compound  functional  remark  activation energy in the easiest direction minus the bulk value [eV]
Ag self-diffusion along the Σ11 (113)[1-10] symmetric tilt grain boundary in fcc Ag  r2SCAN meta-GGA  this method missed its lab check; may depend on the cell's width  -0.48